Computed values

Crystal  Space group  System  Method  Result
Sc5O6  C2/m, no. 12  -  r2SCAN+rVV10  total magnetic moment per atom 0.00 μ_B/atom
CuMg3Ca  Cmmm, no. 65  (010) surface  r2SCAN  γ_surf 0.71 J m⁻²